DFT results

According to HSE06, a free-standing 2D crystal of trigonal PtS<sub>2</sub> (P-3m1) (2L) has an E<sub>vac</sub> − E<sub>VBM</sub> of 6.02 eV.